monoclinic HfO2, F-Sr pair (F_O–Sr_Hf), charge 0, spin 1/2, on the O site with 3 Hf at a mean 2.08 Å, about C1 symmetry, nucleus: O with 1 O at 2.09 Å and 4 Hf at 2.19 to 2.43 Å, 2.09 Å from the atom with the most spin | HSE06 (remark: this charge is never the stable one) | isotropic part of the ¹⁷O hyperfine tensor -80.3 MHz | anisotropic ¹⁷O hyperfine coupling constant b (A∥ = a + 2b) -66.5 MHz | quadrupolar coupling constant χ of oxygen-17 -6.24 MHz | electric field gradient asymmetry parameter 0.05 | Voronoi atomic spin population ρ 0.406 electrons | Ns↑ − Ns↓ in the atom's PAW sphere 0.012 electrons
hydroxylated α-cristobalite SiO2(101) (single silanols, 4.9 OH/nm²), reaction Ta-O-H* + GaMe3 → Ta-O-GaMe2* + CH4 (next cycle's ligand exchange; following O-H* + TaCl5 → O-TaCl4* + HCl and then O-TaCl4* + H2O → O-TaCl3(OH)* + HCl and then O-TaCl3(OH)* + H2O → O-TaCl2(OH)2* + HCl and then O-TaCl2(OH)2* + H2O → O-TaCl(OH)3* + HCl and then O-TaCl(OH)3* + H2O → O-Ta(OH)4* + HCl; the grafted Ta is bonded to one O and one OH of the surface), 1.63 nm² cell | r2SCAN+rVV10 | ZPE correction to the pre-reaction adsorption energy 0.05 eV